When Bi2Se (bismuth selenide) (P-3m1, trigonal) (+2.4% uniaxial strain along [11-20]) is calculated with PBE+D3, the volume is 32 Å³/atom.